Calculated properties

Q: What does MS-B86bl give for V_Re (q = 0) in cubic double perovskite Ba2ZnReO6 (40-site supercell)?
A: The cell spin magnetic moment is 1 Bohr magnetons and the largest local spin magnetic moment μ_spin is 0.078 Bohr magnetons.

Task: estimate the LDA result for Ti substituting for Bi in Bi2MoO6 in P42/mnm (1 in 8) (remark: doubtful: the moment doesn't fit the electron count, so bands are partly filled on this k-mesh).
Answer: cell spin magnetic moment 0.629 Bohr magnetons and largest local spin magnetic moment μ_spin 0.201 Bohr magnetons

Task: estimate the PBEsol result for K_La in tetragonal LaVO4 (1 in every 6 substituted) (remark: doubtful).
Answer: cell spin magnetic moment 0.154 Bohr magnetons and largest local spin magnetic moment μ_spin 0.011 Bohr magnetons

Task: estimate the LAK result for V_Li (q = 0) in LiCd2GaS4 in I-42m (32-site supercell).
Answer: cell spin magnetic moment 1 Bohr magnetons and largest local spin magnetic moment μ_spin 0.133 Bohr magnetons